Crystal	Space group	System	Functional	Lowest zone-center optical phonon frequency (negative if imaginary) [1/cm]
tetragonal strontium titanate	P4mm	(001) in-plane biaxial strain of +0.8%	DFT-PBEsol	-121.6
CaLiBi	P4/nmm	-	PET-OMat-S (machine-learned potential)	55.72
trigonal Hg3S2Se	P3m1	in the Cd3S2Se lattice	DFT (LDA)	15.43
RuBiFe2O6	R3	-	PET-OMat-S (machine-learned potential)	105.4